Simulation summary

## HfVTi2Si8 (Cm)
revPBE results
remark: doubtful: it includes the strain energy of another functional's geometry
alloy formation enthalpy from the C2/m parent compounds HfTiSi4 and VTiSi4: 9.251 meV atom⁻¹